Computed values

Calculations on SnGe2N4 in P2_1/m with DFT-HSE06 (remark: doubtful: it includes the strain energy of another functional's geometry) yield an energy of mixing from Sn3N4 and Ge3N4 in the P63/m structure of 37.27 meV/atom.